Relaxed structures from a DFT study of Sn on Au's site at the 1/2⟨110⟩ 60° dislocation in Au (Fm-3m)

They can include metastable forms and reference structures, such as a clean host or a free molecule. Learned potentials proposed many of the starting structures, and made any amorphous part.

The defect in the dipole's cell (Au629Sn), relaxed in PBEsol with the first 417 atoms held:
630
Lattice="43.9403 0 -0.7218 1.2405 28.2963 0.7132 0 0 8.6613" pbc="T T T"
Au 25.762 1.048 -0.359
Au 20.598 1.246 -0.286
Au 27.482 3.318 -0.309
Au 22.343 3.484 -0.265
Au 42.462 10.467 -0.264
Au 29.203 5.614 -0.243
Au 34.266 5.583 -0.192
Au 24.117 5.735 -0.234
Au 30.933 7.942 -0.177
Au 25.957 8.037 -0.189
Au 40.888 8.031 -0.162
Au 37.557 10.347 -0.157
Au 39.33 5.637 -0.109
Au 35.922 7.942 -0.146
Au 32.637 10.303 -0.128
Au 27.719 10.375 -0.126
Au 29.42 12.727 -0.066
Au 24.541 12.894 -0.036
Au 26.217 15.231 0.034
Au 21.354 15.452 0.074
Au 23.052 17.79 0.144
Au 24.841 20.127 0.2
Au 19.93 20.302 0.224
Au 3.418 10.666 0.269
Au 21.758 22.606 0.272
Au 23.527 24.86 0.304
Au 25.272 27.098 0.326
Au 1.867 8.208 0.388
Au 20.11 27.293 0.397
Au 0.494 5.775 0.713
Au 2.457 1.239 0.805
Au 4.097 3.591 0.917
Au 23.183 1.144 1.118
Au 7.662 1.351 1.085
Au 18.012 1.334 1.193
Au 12.848 1.4 1.218
Au 24.919 3.391 1.15
Au 19.751 3.582 1.217
Au 31.735 5.588 1.218
Au 26.666 5.664 1.198
Au 21.545 5.822 1.233
Au 5.761 5.899 1.224
Au 43.357 8.107 1.224
Au 40.011 10.398 1.245
Au 9.334 3.659 1.262
Au 14.542 3.7 1.284
Au 16.305 5.97 1.303
Au 33.429 7.931 1.283
Au 28.44 7.978 1.257
Au 38.409 7.977 1.301
Au 23.492 8.119 1.263
Au 18.646 8.322 1.307
Au 30.175 10.324 1.317
Au 35.1 10.313 1.308
Au 25.274 10.454 1.323
Au 41.872 5.698 1.374
Au 11.007 5.981 1.366
Au 9.122 8.33 1.445
Au 13.89 8.419 1.369
Au 20.42 10.669 1.357
Au 15.572 10.831 1.417
Au 26.977 12.796 1.392
Au 22.11 13.006 1.426
Au 10.721 10.801 1.496
Au 12.356 13.234 1.533
Au 17.24 13.196 1.471
Au 23.786 15.341 1.499
Au 18.917 15.545 1.533
Au 5.866 10.718 1.619
Au 7.485 13.149 1.627
Au 9.132 15.587 1.625
Au 14.023 15.634 1.564
Au 25.477 17.678 1.568
Au 20.619 17.889 1.6
Au 10.79 18.008 1.618
Au 15.715 18.008 1.606
Au 7.477 20.34 1.625
Au 12.456 20.394 1.639
Au 9.081 22.722 1.625
Au 5.604 24.982 1.56
Au 7.237 27.334 1.633
Au 4.296 8.295 1.67
Au 4.246 15.476 1.737
Au 5.88 17.917 1.686
Au 22.399 20.224 1.661
Au 17.445 20.357 1.665
Au 24.326 22.521 1.693
Au 14.144 22.739 1.703
Au 19.211 22.674 1.725
Au 26.117 24.762 1.71
Au 10.732 25.063 1.705
Au 0.971 10.565 1.813
Au 2.598 13.026 1.765
Au 20.953 24.951 1.775
Au 15.841 25.058 1.786
Au 22.688 27.201 1.808
Au 12.407 27.382 1.825
Au 17.54 27.356 1.858
Au 1.488 3.501 2.22
Au 3.093 5.848 2.314
Au 5.052 1.319 2.366
Au 25.762 1.048 2.528
Au 20.598 1.246 2.601
Au 10.262 1.38 2.627
Au 27.482 3.318 2.578
Au 22.343 3.484 2.622
Au 6.723 3.623 2.591
Au 29.203 5.614 2.644
Au 42.462 10.467 2.623
Au 15.429 1.388 2.66
Au 11.938 3.695 2.737
Au 17.148 3.66 2.698
Au 34.266 5.583 2.695
Au 24.117 5.735 2.653
Au 18.942 5.908 2.709
Au 30.933 7.942 2.711
Au 35.922 7.942 2.741
Au 25.957 8.037 2.698
Au 40.888 8.031 2.725
Au 21.054 8.219 2.725
Au 37.557 10.347 2.73
Au 39.33 5.637 2.779
Au 8.383 5.939 2.796
Au 13.651 5.997 2.784
Au 11.514 8.386 2.846
Au 16.263 8.397 2.781
Au 32.637 10.303 2.759
Au 27.719 10.375 2.761
Au 22.843 10.556 2.78
Au 17.998 10.77 2.828
Au 29.42 12.727 2.821
Au 13.146 10.839 2.897
Au 24.541 12.894 2.851
Au 19.678 13.114 2.891
Au 14.798 13.238 2.943
Au 26.217 15.231 2.922
Au 6.713 8.3 2.967
Au 8.297 10.752 2.992
Au 9.92 13.196 3.019
Au 21.354 15.452 2.961
Au 11.576 15.624 3.033
Au 16.472 15.608 2.99
Au 23.052 17.79 3.031
Au 18.173 17.963 3.049
Au 6.548 22.679 3.028
Au 4.653 27.264 2.984
Au 5.044 13.1 3.134
Au 6.69 15.538 3.118
Au 8.333 17.971 3.086
Au 13.252 18.023 3.052
Au 24.841 20.127 3.087
Au 4.998 20.283 3.091
Au 19.93 20.302 3.111
Au 9.963 20.378 3.069
Au 14.952 20.387 3.098
Au 11.613 22.74 3.112
Au 8.168 25.039 3.072
Au 3.418 10.666 3.156
Au 21.758 22.606 3.159
Au 16.676 22.719 3.165
Au 23.527 24.86 3.191
Au 18.393 25.019 3.232
Au 13.289 25.069 3.204
Au 25.272 27.098 3.213
Au 9.827 27.364 3.191
Au 1.867 8.208 3.275
Au 20.11 27.293 3.284
Au 14.975 27.384 3.3
Au 0.494 5.775 3.6
Au 2.457 1.239 3.692
Au 4.097 3.591 3.804
Au 23.183 1.144 4.005
Au 7.662 1.351 3.972
Au 24.919 3.391 4.037
Au 18.012 1.334 4.08
Au 12.848 1.4 4.105
Au 19.751 3.582 4.104
Au 9.334 3.659 4.149
Au 31.735 5.588 4.105
Au 26.666 5.664 4.085
Au 21.545 5.822 4.12
Au 5.761 5.899 4.111
Au 28.44 7.978 4.144
Au 43.357 8.107 4.111
Au 40.011 10.398 4.132
Au 14.542 3.7 4.171
Au 16.305 5.97 4.191
Au 33.429 7.931 4.17
Au 38.409 7.977 4.188
Au 23.492 8.119 4.15
Au 18.646 8.322 4.194
Au 30.175 10.324 4.204
Au 35.1 10.313 4.195
Au 25.274 10.454 4.21
Au 20.42 10.669 4.245
Au 41.872 5.698 4.261
Au 11.007 5.981 4.253
Au 9.122 8.33 4.332
Au 13.89 8.419 4.257
Au 15.572 10.831 4.304
Au 26.977 12.796 4.279
Au 22.11 13.006 4.313
Au 10.721 10.801 4.383
Au 12.356 13.234 4.42
Au 17.24 13.196 4.358
Au 23.786 15.341 4.386
Au 18.917 15.545 4.42
Au 5.604 24.982 4.447
Au 5.866 10.718 4.506
Au 7.485 13.149 4.514
Au 9.132 15.587 4.512
Au 14.023 15.634 4.451
Au 25.477 17.678 4.455
Au 20.619 17.889 4.487
Au 10.79 18.008 4.505
Au 15.715 18.008 4.493
Au 22.399 20.224 4.548
Au 7.477 20.34 4.512
Au 12.456 20.394 4.526
Au 9.081 22.722 4.512
Au 7.237 27.334 4.52
Au 4.296 8.295 4.557
Au 4.246 15.476 4.624
Au 5.88 17.917 4.573
Au 17.445 20.357 4.552
Au 24.326 22.521 4.58
Au 14.144 22.739 4.59
Au 19.211 22.674 4.612
Au 26.117 24.762 4.597
Au 10.732 25.063 4.592
Au 0.971 10.565 4.7
Au 2.598 13.026 4.652
Au 20.953 24.951 4.662
Au 15.841 25.058 4.673
Au 22.688 27.201 4.695
Au 12.407 27.382 4.712
Au 17.54 27.356 4.746
Au 1.488 3.501 5.107
Au 3.093 5.848 5.201
Au 5.052 1.319 5.253
Au 25.762 1.048 5.415
Au 20.598 1.246 5.488
Au 10.262 1.38 5.514
Au 15.429 1.388 5.547
Au 27.482 3.318 5.465
Au 22.343 3.484 5.51
Au 6.723 3.623 5.478
Au 29.203 5.614 5.531
Au 24.117 5.735 5.54
Au 42.462 10.467 5.51
Au 11.938 3.695 5.624
Au 17.148 3.66 5.586
Au 34.266 5.583 5.582
Au 18.942 5.908 5.596
Au 30.933 7.942 5.598
Au 35.922 7.942 5.628
Au 25.957 8.037 5.586
Au 40.888 8.031 5.612
Au 21.054 8.219 5.612
Au 32.637 10.303 5.647
Au 37.557 10.347 5.617
Au 27.719 10.375 5.648
Au 39.33 5.637 5.666
Au 8.383 5.94 5.683
Au 13.651 5.997 5.671
Au 11.514 8.386 5.733
Au 16.263 8.397 5.668
Au 22.843 10.556 5.667
Au 17.998 10.77 5.715
Au 29.42 12.727 5.709
Au 24.541 12.894 5.738
Au 13.145 10.839 5.784
Au 19.678 13.114 5.778
Au 14.798 13.238 5.83
Au 26.217 15.231 5.809
Au 21.354 15.452 5.848
Au 6.713 8.3 5.855
Au 8.297 10.752 5.879
Au 9.92 13.196 5.906
Au 11.576 15.624 5.92
Au 16.472 15.608 5.877
Au 23.052 17.79 5.918
Au 13.252 18.023 5.939
Au 18.173 17.963 5.936
Au 6.548 22.679 5.916
Au 4.653 27.264 5.871
Au 3.418 10.666 6.043
Au 5.044 13.1 6.021
Au 6.69 15.538 6.005
Au 8.333 17.971 5.973
Au 24.841 20.127 5.974
Au 4.998 20.283 5.978
Au 19.93 20.302 5.998
Au 9.963 20.378 5.956
Au 14.952 20.387 5.985
Au 21.758 22.606 6.046
Au 11.613 22.74 5.999
Au 8.168 25.039 5.959
Au 16.676 22.719 6.052
Au 23.527 24.86 6.078
Au 18.393 25.019 6.119
Au 13.289 25.069 6.091
Au 25.272 27.098 6.1
Au 9.827 27.364 6.078
Au 1.867 8.208 6.162
Au 20.11 27.293 6.171
Au 14.975 27.384 6.187
Au 0.494 5.775 6.487
Au 2.457 1.239 6.579
Au 4.097 3.591 6.692
Au 23.183 1.144 6.893
Au 7.662 1.351 6.859
Au 24.919 3.391 6.925
Au 18.012 1.334 6.968
Au 12.848 1.4 6.992
Au 19.751 3.582 6.991
Au 9.334 3.659 7.037
Au 31.735 5.588 6.992
Au 26.666 5.664 6.973
Au 21.545 5.822 7.007
Au 5.761 5.899 6.998
Au 28.44 7.978 7.031
Au 23.492 8.119 7.038
Au 43.357 8.107 6.999
Au 40.011 10.398 7.019
Au 14.542 3.7 7.058
Au 41.872 5.698 7.149
Au 11.007 5.981 7.14
Au 16.305 5.97 7.078
Au 33.429 7.931 7.057
Au 38.409 7.977 7.075
Au 18.646 8.322 7.081
Au 13.89 8.419 7.144
Au 30.175 10.324 7.091
Au 35.1 10.313 7.083
Au 25.274 10.454 7.098
Au 20.42 10.669 7.131
Au 9.122 8.33 7.219
Au 15.572 10.831 7.191
Au 26.977 12.796 7.167
Au 22.11 13.006 7.2
Au 17.24 13.196 7.245
Au 10.721 10.801 7.27
Au 12.356 13.234 7.307
Au 23.786 15.341 7.274
Au 18.917 15.545 7.307
Au 14.023 15.634 7.338
Au 25.477 17.678 7.343
Au 5.604 24.982 7.334
Au 4.296 8.295 7.444
Au 5.866 10.718 7.393
Au 7.485 13.149 7.402
Au 9.132 15.587 7.399
Au 20.619 17.889 7.374
Au 10.79 18.008 7.392
Au 15.715 18.008 7.38
Au 22.399 20.224 7.435
Au 7.477 20.34 7.399
Au 12.456 20.394 7.413
Au 17.445 20.357 7.439
Au 9.081 22.722 7.399
Au 7.237 27.334 7.407
Au 2.598 13.026 7.539
Au 4.246 15.476 7.511
Au 5.88 17.917 7.461
Au 24.326 22.521 7.468
Au 14.144 22.739 7.477
Au 19.211 22.674 7.499
Au 26.117 24.762 7.485
Au 20.953 24.951 7.549
Au 10.732 25.063 7.479
Au 0.971 10.565 7.586
Au 15.841 25.058 7.56
Au 22.688 27.201 7.582
Au 12.407 27.382 7.599
Au 17.54 27.356 7.633
Au 1.488 3.502 7.994
Au 5.052 1.319 8.14
Au 3.093 5.848 8.088
Au 10.262 1.38 8.401
Au 15.429 1.388 8.434
Au 6.723 3.623 8.365
Au 11.938 3.695 8.511
Au 17.148 3.66 8.472
Au 18.942 5.908 8.483
Au 21.054 8.219 8.499
Au 8.383 5.939 8.569
Au 13.651 5.997 8.558
Au 11.514 8.386 8.62
Au 16.263 8.397 8.555
Au 22.843 10.556 8.554
Au 17.998 10.77 8.602
Au 6.713 8.3 8.741
Au 13.146 10.839 8.671
Au 19.678 13.114 8.665
Au 14.798 13.238 8.717
Au 8.297 10.752 8.766
Au 9.92 13.196 8.793
Au 11.576 15.624 8.807
Au 16.472 15.608 8.764
Au 13.252 18.023 8.826
Au 18.173 17.963 8.823
Au 9.963 20.378 8.843
Au 6.548 22.679 8.802
Au 8.168 25.039 8.846
Au 4.653 27.264 8.757
Au 5.044 13.1 8.908
Au 6.69 15.538 8.892
Au 8.333 17.971 8.86
Au 4.998 20.283 8.865
Au 14.952 20.387 8.872
Au 11.613 22.74 8.886
Au 16.676 22.719 8.939
Au 18.393 25.019 9.006
Au 13.289 25.069 8.977
Au 9.827 27.364 8.965
Au 14.975 27.384 9.074
Au 30.901 0.951 -0.37
Au 32.593 3.256 -0.267
Au 44.096 12.924 -0.325
Au 36.055 0.935 -0.212
Au 39.205 12.772 -0.19
Au 40.853 15.203 -0.212
Au 37.705 3.276 -0.131
Au 34.316 12.696 -0.106
Au 35.971 15.114 -0.096
Au 37.59 17.541 -0.079
Au 39.17 19.955 -0.086
Au 41.221 1.065 -0.048
Au 42.841 3.418 -0.021
Au 31.092 15.09 -0.019
Au 32.741 17.481 0.023
Au 27.897 17.571 0.096
Au 29.63 19.94 0.141
Au 34.367 19.925 0.067
Au 32.164 22.334 0.14
Sn 37.552 22.374 0.129
Au 26.919 22.434 0.217
Au 33.912 24.629 0.187
Au 28.713 24.685 0.229
Au 35.612 26.931 0.323
Au 30.44 26.954 0.265
Au 39.231 24.678 0.492
Au 40.843 27.016 0.612
Au 42.844 22.467 0.701
Au 44.414 24.827 0.728
Au 33.472 0.941 1.121
Au 28.334 0.984 1.066
Au 30.038 3.276 1.141
Au 35.15 3.251 1.244
Au 41.651 12.834 1.192
Au 43.298 15.287 1.159
Au 41.579 20.014 1.213
Au 38.631 0.978 1.327
Au 36.798 5.595 1.302
Au 36.76 12.727 1.302
Au 38.409 15.153 1.295
Au 40.028 17.573 1.292
Au 40.264 3.335 1.367
Au 31.868 12.692 1.361
Au 33.534 15.085 1.391
Au 35.168 17.512 1.42
Au 43.806 1.15 1.456
Au 28.651 15.141 1.453
Au 30.318 17.5 1.505
Au 36.748 19.987 1.466
Au 2.076 27.183 1.478
Au 31.998 19.906 1.551
Au 27.248 20.021 1.617
Au 34.784 22.338 1.566
Au 29.537 22.367 1.622
Au 4.012 22.613 1.556
Au 31.313 24.64 1.641
Au 2.526 20.204 1.696
Au 36.521 24.653 1.688
Au 33.022 26.933 1.709
Au 27.857 27.01 1.733
Au 0.978 17.753 1.827
Au 38.223 26.934 1.93
Au 40.252 22.414 1.967
Au 41.827 24.751 2.084
Au 43.429 27.094 2.14
Au 30.901 0.952 2.516
Au 44.01 20.11 2.514
Au 32.593 3.258 2.619
Au 44.095 12.925 2.562
Au 42.474 17.648 2.643
Au 36.054 0.935 2.675
Au 39.205 12.772 2.697
Au 40.854 15.203 2.675
Au 41.211 1.055 2.84
Au 37.705 3.275 2.756
Au 34.316 12.697 2.781
Au 35.972 15.118 2.79
Au 37.592 17.553 2.808
Au 39.157 19.983 2.815
Au 42.838 3.414 2.866
Au 31.092 15.09 2.868
Au 32.742 17.479 2.909
Au 27.896 17.571 2.983
Au 29.629 19.94 3.029
Au 34.365 19.921 2.958
Au 32.162 22.334 3.034
Au 37.502 22.374 3.019
Au 1.464 22.538 2.958
Au 3.04 24.906 2.952
Au 26.918 22.433 3.103
Au 33.909 24.633 3.077
Au 28.712 24.685 3.116
Au 1.801 15.391 3.249
Au 3.428 17.846 3.188
Au 35.603 26.945 3.213
Au 30.439 26.955 3.152
Au 39.177 24.658 3.374
Au 40.819 26.994 3.502
Au 42.835 22.465 3.591
Au 44.407 24.823 3.616
Au 33.469 0.946 4.011
Au 28.333 0.984 3.953
Au 30.038 3.276 4.029
Au 43.299 15.288 4.046
Au 35.151 3.25 4.131
Au 41.651 12.833 4.078
Au 41.575 20.017 4.099
Au 38.628 0.974 4.213
Au 36.798 5.596 4.189
Au 31.868 12.691 4.248
Au 36.76 12.729 4.189
Au 38.411 15.154 4.18
Au 40.029 17.579 4.177
Au 43.802 1.148 4.342
Au 40.263 3.333 4.254
Au 28.652 15.14 4.34
Au 33.534 15.085 4.278
Au 35.168 17.51 4.308
Au 36.75 19.981 4.349
Au 30.318 17.499 4.392
Au 31.997 19.904 4.437
Au 34.829 22.339 4.437
Au 4.015 22.613 4.442
Au 2.071 27.181 4.364
Au 27.247 20.021 4.504
Au 29.53 22.367 4.511
Au 31.309 24.641 4.527
Au 2.526 20.202 4.582
Au 36.517 24.658 4.561
Au 33.017 26.936 4.597
Au 27.856 27.011 4.62
Au 0.979 17.751 4.714
Au 40.214 22.411 4.832
Au 38.216 26.933 4.819
Au 41.81 24.738 4.969
Au 43.419 27.088 5.026
Au 30.9 0.95 5.404
Au 44.095 12.924 5.449
Au 44.013 20.107 5.399
Au 32.592 3.257 5.509
Au 42.474 17.648 5.529
Au 36.053 0.933 5.564
Au 37.704 3.274 5.643
Au 39.204 12.772 5.584
Au 40.854 15.201 5.56
Au 41.21 1.055 5.726
Au 34.315 12.696 5.667
Au 35.971 15.116 5.677
Au 37.593 17.545 5.692
Au 39.154 19.986 5.697
Au 42.837 3.414 5.752
Au 31.093 15.09 5.755
Au 32.742 17.48 5.796
Au 34.365 19.926 5.84
Au 1.472 22.537 5.84
Au 3.041 24.907 5.838
Au 27.896 17.571 5.87
Au 29.629 19.94 5.915
Au 32.167 22.333 5.91
Au 37.486 22.372 5.871
Au 26.917 22.433 5.992
Au 33.905 24.634 5.955
Au 28.712 24.685 6.003
Au 30.438 26.954 6.039
Au 1.801 15.391 6.137
Au 3.428 17.846 6.076
Au 35.603 26.939 6.096
Au 39.182 24.657 6.255
Au 40.817 26.995 6.388
Au 42.854 22.466 6.468
Au 44.415 24.826 6.5
Au 28.333 0.984 6.84
Au 33.472 0.938 6.898
Au 30.038 3.276 6.916
Au 43.298 15.287 6.933
Au 35.149 3.251 7.018
Au 41.651 12.833 6.966
Au 41.583 20.013 6.98
Au 38.626 0.975 7.1
Au 40.262 3.333 7.14
Au 36.798 5.595 7.076
Au 31.868 12.691 7.135
Au 36.76 12.727 7.076
Au 38.409 15.153 7.068
Au 40.029 17.571 7.059
Au 43.808 1.152 7.229
Au 28.652 15.141 7.227
Au 33.532 15.083 7.165
Au 35.165 17.506 7.195
Au 36.752 19.964 7.223
Au 2.074 27.183 7.25
Au 30.318 17.5 7.278
Au 31.998 19.906 7.324
Au 34.798 22.337 7.317
Au 4.012 22.613 7.331
Au 27.248 20.021 7.391
Au 29.537 22.367 7.397
Au 31.312 24.64 7.414
Au 36.513 24.636 7.44
Au 2.526 20.203 7.469
Au 33.02 26.932 7.486
Au 27.857 27.01 7.508
Au 0.978 17.752 7.601
Au 40.266 22.412 7.717
Au 38.216 26.925 7.706
Au 41.838 24.752 7.851
Au 43.433 27.097 7.912
Au 44.012 20.109 8.287
Au 42.472 17.648 8.417
Au 1.467 22.538 8.731
Au 3.042 24.907 8.726
Au 1.801 15.391 9.023
Au 3.427 17.846 8.963
